DFT results

| Crystal | Symmetry | Method | Eg (HSE06+SOC) [eV] | HSE06 topological band gap [eV] |
|---|---|---|---|---|
| Na2AuSb | P63/mmc | HSE06 with spin-orbit coupling | 0.19 | 0.19 |